{"formula": "cubic PuTl₃", "sg": "Pm-3m", "xc": "LDA", "net spin moment [μ_B/atom]": 0.00}
{"formula": "triclinic CuFeBr₂I₂", "sg": "P1", "case": "(010)-plane biaxial strain: +2%", "xc": "SCAN0", "maximum local spin moment [μ_B]": 3.979}
{"formula": "rhombohedral Ca₂Ni₃Ga", "sg": "R-3m", "xc": "r2SCAN", "average volume per atom [Å^3/atom]": 16.1}
{"formula": "FeNbGe2", "sg": "Pmmn", "case": "spins parallel", "xc": "PBEsol", "average volume per atom [Å^3/atom]": 14.9}